ZrTiSi4 in F222, (110) surface, 8.6 Å film
functional: optB88-vdW
work function φ: 4.16 eV

WCo in P-6m2, (11-20) surface, 4.0 Å film
functional: r2SCAN
remark: doubtful
work function φ: 4.24 eV

tetragonal Fe2As(100) in #129, 9.2 Å film
functional: PBE
work function φ: 4.57 eV

W2MoSi6 (tungsten molybdenum silicide) in #12, (100) facet, 3.9 Å film
functional: PBE
work function φ: 4.49 eV